DFT results

crystal; case; functional; remark; result
clean m-HfO2(-111); "Cl atom (in Cl3Si; bonded to Si, and to Hf of the surface; Cl-Si 2.22 Å, Cl-surface Hf 2.67 Å) of the adsorbed product of the step SiCl3* → SiCl2* + Cl* (earlier: Si2Cl6 dissociates at its bond to SiCl3; SiCl3 = trichlorosilyl), coverage 0.76 per nm²"; r2SCAN ΔSCF on r2SCAN+rVV10 geometries; "its lab check passed, but had no case like this; the product may have lower forms"; core-level Cl 2p3/2 binding energy (from the vacuum level of the adsorbate-free surface, calibrated to one measured line) 204.70 eV
TiN(111), with a full layer of NH in the places of the next N; "Cl atom (in ClF, which has no bond to the surface; bonded to F; accepting 2 H bonds from N) of reacted ClF3 (split into ClF2 (on Ti) and F (on Ti)), coverage 1.08 per nm²"; RPBE ΔSCF on r2SCAN+rVV10 geometries; "its lab check passed, but had no case like this; an idealized termination; other products may be lower; a charge-transfer final state, so the main line may lie higher"; core-level Cl 2p3/2 binding energy (from the Fermi level, calibrated to one measured line) 198.92 eV
AlN(0001) surface with 3/4 of the topmost Al atoms terminated by OH and the remaining 1/4 by H2O; "Cl atom (bonded to Mo; one of 2 alike) of intact adsorbed MoO2Cl2, coverage 1.00 per nm²"; r2SCAN ΔSCF on r2SCAN+rVV10 geometries; "its lab check passed, but had no case like this; the slab has an unscreened polarization field; the surface is metastable, as it has a lower form; the slab's own field lowers the top's lines by roughly 0.55 eV against the substrate's; less sure, as electrons probably drifted into a level that the hole pulls down"; core-level Cl 2p3/2 binding energy (from the vacuum level of the adsorbate-free surface, calibrated to one measured line) 203.85 eV
pristine Ir(111); "Cl atom (bonded to In, and to Ir of the surface; one of 2 alike) of intact adsorbed InCl3, coverage 0.98 per nm²"; RPBE ΔSCF on r2SCAN+rVV10 geometries; "its lab check passed, but had no case like this; at best metastable, as a reacted form is lower"; core-level Cl 2p3/2 binding energy (from the Fermi level, calibrated to one measured line) 197.87 eV